First-principles data

Formula	Symmetry	Case	Method	Remark	Result
aqueous-phase water attack that cleaves the Si-C bond of a low-k carbon-doped oxide model (the Si(OH)$_{3}$-CH$_{3}$ cluster)	-	microsolvated by 2 additional waters, in pure water, direct adduct-free channel	ωB97M-V/SMD//B3LYP-D4	this method missed its lab check	Gibbs energy barrier at 25 °C (largest rise from the reactants or any minimum reached first) 216.3 kJ/mol; log10 of the Eyring rate per bond in s⁻¹ (25 °C, in pure water) -25.1
amorphous Hf2Si2O5N2	-	reaction Si-O + H2 → Si-H + H-O of one molecule with one Si-O bond, at one 1.59 Å bond picked as typical, with the attacked Si bonded to 2 O and 2 N, and the leaving O to 1 Si and 1 Hf at an angle of 171° to the bond	r²SCAN+rVV10	a learned potential made the glass; the attacked bond doesn't fully break	zero-point correction to the reaction energy (from the free gas and the empty glass) 0.26 eV
the reaction PH* → H* + P* on Mo/Si-terminated tetragonal MoSi2(110)	-	-	rev-vdW-DF2	this method missed its lab check; the saddle is mainly another motion than the bond's breaking	activation barrier from the adsorbed reactant 0.19 eV
monoclinic HfO2	P21/c	Ba on Hf's site next to a vacancy of O, charge +1, spin 1/2, on the O site with 3 Hf at a mean 2.08 Å, about C1 symmetry, nucleus: Hf with 7 O at 2.02 to 2.32 Å, 4.81 Å from the atom with the most spin	PBEsol on HSE06 geometries	this charge is never the stable one	net spin on the atom (in its Voronoi cell) 0.000 electrons
a CuInP2S6-type monolayer of CuInP2Se6	-	at -2% biaxial strain, relaxed from a polar start, dipole pointing up	r²SCAN+rVV10	not checked against measurements	valence band maximum relative to the vacuum above (at Γ) -5.422 eV; conduction band minimum relative to the vacuum above (at Γ) -3.903 eV
Al/Ta co-doped tetragonal HfO$_{2}$ (P42/nmc) with 6.25% Al and 6.25% Ta on the cation sites	-	on a (001) polar-phase template at +2% epitaxial strain, in its own energetically favored orientation, one Hf$_{28}$Al$_{2}$Ta$_{2}$O$_{64}$ quasirandom configuration	HSE06 on r²SCAN+rVV10 geometries	the same calculation in r2SCAN+rVV10 missed its lab check; the tetragonal cell is distorted, and is tetragonal only on average	energy relative to the monoclinic film 94.0 meV per formula unit
(001)-oriented polar orthorhombic Hf$_{0.5}$Zr$_{0.5}$O$_{2}$ (space group Pca2_1) between short-circuited titanium-terminated TiN(111) electrodes	-	8 cation planes thick, ordered alloy, rock-salt TiN strained to fit the film, abrupt single-domain model, polarization counted from cubic fluorite, with Hf in place of all the outermost cations at its top interface, polarized away from the top interface	LDA on r²SCAN+rVV10 geometries	the same calculation in HSE06 missed its lab check; the film became distorted at an interface	electron barrier (interface that the polarization points away from) 0.67 eV; electron barrier (interface that the polarization points toward) 0.31 eV; hole barrier (interface that the polarization points away from) 3.29 eV; hole barrier (interface that the polarization points toward) 3.65 eV
vapor-phase exchange reaction of RuF₅ with SiH₃N(CH₃)₂ yielding Ru(N(CH₃)₂)F₄ and SiH₃F	-	-	PBE0-D3(BJ)//ωB97X-D3(BJ)	not checked against measurements	activation enthalpy at 298 K (from separated reactants, quartet path) -158.5 kJ/mol